DFT results

aqueous [Ir(C6H5N3)(OH)(H2O)4]²⁺ ion, octahedral, singlet, ligand bound by 1 ring N, protonated at ring N; ligand, in any protonation state: benzotriazole / ωB97M-V/SMD//B3LYP-D4 with no outer waters / Ir charge in Knizia's intrinsic atomic orbital scheme 1.33 e / intrinsic atomic orbital charge on the benzotriazole ligand 0.32 e / average intrinsic atomic orbital (IAO) charge per coordinated water molecule 0.22 e / hydroxide ligand IAO charge -0.54 e / IAO charge on the most positive H 0.452 e